Calculated properties

We ran r2SCAN+rVV10 with HSE06 band edges on the Cmce BaSiN$_{2}$ (010)/Pnma GdScO$_{3}$ (100) heterojunction (remark: 4f levels left out) and found that its valence band discontinuity ΔE$_{v}$ (positive if higher in BaSiN$_{2}$) is 2.96 eV and its conduction band discontinuity ΔE$_{c}$ (positive if higher in BaSiN$_{2}$) is 0.813 eV.